spinel Er$_2$CdS$_4$
functional: r²SCAN
mean surface energy of the equilibrium morphology: 0.75 J/m^2
flatness of the equilibrium crystal shape: 1
elongation of the equilibrium crystal shape: 1
Wulff shape sphericity Ψ: 0.96
formation energy of a 5 nm nanoparticle: -1.819 eV/atom

monoclinic Cs$_2$TeSe$_4$ in C2/m, monoclinic
functional: r2SCAN+rVV10
mean surface energy of the equilibrium morphology: 0.28 J/m^2
dominant facet family's share of the equilibrium crystal shape (ECS) area: 40 %
flatness of the equilibrium crystal shape: 1.07
elongation of the equilibrium crystal shape: 1.38
Wulff shape sphericity Ψ: 0.90
formation energy of a 5 nm nanoparticle: -0.699 eV/atom